W2BiAgO8 (space group I-4) by r²SCAN + spin-orbit coupling → valence spin splitting 70 meV, valence spin splitting coefficient α 0.19 eV Å, conduction spin splitting 260 meV
AgS2Cl (space group C2/m) by r²SCAN + spin-orbit coupling → valence spin splitting 0.00 meV, valence spin splitting coefficient α 0.00 eV Å, conduction spin splitting 0.00 meV, conduction spin splitting coefficient α 0.00 eV Å
Ba3P2 (space group I-42d) by r²SCAN + spin-orbit coupling → valence spin splitting 0.00 meV, conduction spin splitting 0.00 meV
KPd2Se3 (space group R-3m) by r²SCAN + spin-orbit coupling → valence spin splitting 0.00 meV, valence spin splitting coefficient α 0.00 eV Å, conduction spin splitting 0.00 meV, conduction spin splitting coefficient α 0.00 eV Å
Y5La11O24 (space group C2) by r²SCAN + spin-orbit coupling → valence spin splitting 0.00 meV, conduction spin splitting 0.00 meV
In2GaAlS6 (space group C2/c) by r²SCAN + spin-orbit coupling → valence spin splitting 0.00 meV, valence spin splitting coefficient α 0.00 eV Å, conduction spin splitting 0.00 meV, conduction spin splitting coefficient α 0.00 eV Å
KCd2AcF8 (space group I-4m2) by r²SCAN + spin-orbit coupling → valence spin splitting 37 meV, valence spin splitting coefficient α 0.24 eV Å, conduction spin splitting 0.00 meV
LiH4IO6·H2O (space group P-1) by r²SCAN + spin-orbit coupling → valence spin splitting 0.00 meV, valence spin splitting coefficient α 0.00 eV Å, conduction spin splitting 0.00 meV, conduction spin splitting coefficient α 0.00 eV Å
Rb6HBr3Cl2 (space group C2/m) by r²SCAN + spin-orbit coupling → valence spin splitting 0.00 meV, valence spin splitting coefficient α 0.00 eV Å, conduction spin splitting 0.00 meV, conduction spin splitting coefficient α 0.00 eV Å
C12H9NO3 (space group P-1) by r²SCAN + spin-orbit coupling → valence spin splitting 0.00 meV, valence spin splitting coefficient α 0.00 eV Å, conduction spin splitting 0.00 meV, conduction spin splitting coefficient α 0.00 eV Å
AgSbO3 (space group C2/m) by r²SCAN + spin-orbit coupling → valence spin splitting 0.00 meV, valence spin splitting coefficient α 0.00 eV Å, conduction spin splitting 0.00 meV, conduction spin splitting coefficient α 0.00 eV Å
β-Al2Ca3N4 by r²SCAN + spin-orbit coupling → valence spin splitting 0.00 meV, valence spin splitting coefficient α 0.00 eV Å, conduction spin splitting 0.00 meV, conduction spin splitting coefficient α 0.00 eV Å
Pb2V2O11Se2 (space group P-1) by r²SCAN + spin-orbit coupling → valence spin splitting 0.00 meV, valence spin splitting coefficient α 0.00 eV Å, conduction spin splitting 0.00 meV, conduction spin splitting coefficient α 0.00 eV Å
apatite-type V3Pb5O12Cl by r²SCAN + spin-orbit coupling → valence spin splitting 0.00 meV, valence spin splitting coefficient α 0.00 eV Å, conduction spin splitting 0.00 meV, conduction spin splitting coefficient α 0.00 eV Å
C25H32F6NO2PRu (space group P1) by r²SCAN + spin-orbit coupling → valence spin splitting 14 meV, valence spin splitting coefficient α 0.11 eV Å, conduction spin splitting 0.00 meV, conduction spin splitting coefficient α 0.05 eV Å
Bi3AsS6 (space group P21/m) by r²SCAN + spin-orbit coupling → valence spin splitting 0.00 meV, valence spin splitting coefficient α 0.00 eV Å, conduction spin splitting 0.00 meV, conduction spin splitting coefficient α 0.00 eV Å
Zr3Ni4Bi2Sb2 (space group I-42m) by r²SCAN + spin-orbit coupling → valence spin splitting 7 meV, valence spin splitting coefficient α 0.12 eV Å, conduction spin splitting 0.00 meV
CdTiSiO5 (space group C2/c) by r²SCAN + spin-orbit coupling → valence spin splitting 0.00 meV, valence spin splitting coefficient α 0.00 eV Å, conduction spin splitting 0.00 meV, conduction spin splitting coefficient α 0.00 eV Å
AlAgSeS (space group I2_12_12_1) by r²SCAN + spin-orbit coupling → valence spin splitting 25 meV, conduction spin splitting 0.00 meV
CoCa2H5 (space group I4mm) by r²SCAN + spin-orbit coupling → valence spin splitting 2 meV, valence spin splitting coefficient α 0.09 eV Å, conduction spin splitting 1 meV
Al7YN8 (space group Cm) by r²SCAN + spin-orbit coupling → valence spin splitting 12 meV, valence spin splitting coefficient α 0.10 eV Å, conduction spin splitting 0.00 meV
TlPdPS4 (space group I4/mcm) by r²SCAN + spin-orbit coupling → valence spin splitting 0.00 meV, valence spin splitting coefficient α 0.00 eV Å, conduction spin splitting 0.00 meV, conduction spin splitting coefficient α 0.00 eV Å
CON6 (space group Pnma) by r²SCAN + spin-orbit coupling → valence spin splitting 0.00 meV, valence spin splitting coefficient α 0.00 eV Å, conduction spin splitting 0.00 meV, conduction spin splitting coefficient α 0.00 eV Å
In2Se3 (space group I4_1md) by r²SCAN + spin-orbit coupling → valence spin splitting 0.00 meV, conduction spin splitting 0.00 meV